We ran DFT (LDA) on Sc3PtAu2 in P4/mmm (remark: doubtful) and found that its density of states N(E) averaged over approximately EF ± 0.2 eV is 0.783 states/eV per atom.
We ran r2SCAN+D3(BJ) on In2GaTe2S in P4mm (at 1 GPa) and found that its density of states N(E) averaged over approximately EF ± 0.2 eV is 0.360 states/eV per atom.
When B2 RhIn (biaxially strained by -0.5% in the (110) plane) is calculated with DFT-PBEsol, the density of states N(E) averaged over approximately EF ± 0.2 eV is 0.601 states/eV per atom, the average Fermi velocity is 3.820 10⁵ m/s, the strain-induced change in total energy is 0.674 meV/atom and the avg. in-plane stress (+ = tension) is -1.263 GPa.
We ran DFT-r2SCAN on Ti3Fe2Pd in P4/mmm and found that its density of states N(E) averaged over approximately EF ± 0.2 eV is 0.560 states/eV per atom, its isotropic shear modulus μ (Hill approximation) is 80.08 GPa, its Hill-averaged Young's modulus is 210.5 GPa, its C11 is 360.0 GPa, its C12 is 75.46 GPa and its C13 is 133.2 GPa.
We ran vdW-DF on WSnS2Se2 in P-3m1, no. 164 and found that its density of states N(E) averaged over approximately EF ± 0.2 eV is 0.290 states/eV per atom.
When TaWSi2C4 in P3m1 is calculated with SCAN, the density of states N(E) averaged over approximately EF ± 0.2 eV is 0.285 states/eV per atom.
When Hf4BN3 in Pm-3m, no. 221 is calculated with DFT-PBEsol, the density of states N(E) averaged over approximately EF ± 0.2 eV is 0.278 states/eV per atom, the isotropic shear modulus μ (Hill approximation) is 180.2 GPa, the Hill-averaged Young's modulus is 439.1 GPa, the C11 is 566.3 GPa, the C12 is 107.1 GPa and the C44 is 153.1 GPa.
We ran vdW-DF3-opt1 on NaCl-type GaTe (under uniaxial strain of +0.5% in the [110] direction) and found that its density of states N(E) averaged over approximately EF ± 0.2 eV is 0.407 states/eV per atom and its average Fermi velocity is 11.26 10⁵ m/s.
We ran SCAN+rVV10 on Au2Ag3 in Immm (+5.4% shear strain between [010] and [100]) and found that its density of states N(E) averaged over approximately EF ± 0.2 eV is 0.238 states/eV per atom.
When Sr2InBi5 in I4/mmm, no. 139 (initial structure: Fmmm) is calculated with DFT-PBEsol, the density of states N(E) averaged over approximately EF ± 0.2 eV is 0.559 states/eV per atom and the energy difference ΔE with respect to the I4/mmm phase is 0.00 meV/atom.
When Cr6CoNi in P-6m2, no. 187 is calculated with DFT-PBEsol, the density of states N(E) averaged over approximately EF ± 0.2 eV is 1.315 states/eV per atom.
We ran r2SCAN-L on FeAu5 in C2/m, no. 12 and found that its density of states N(E) averaged over approximately EF ± 0.2 eV is 0.508 states/eV per atom, its spin polarization near the Fermi level is -45.46 % and its largest atomic spin magnetic moment is 3.067 μB.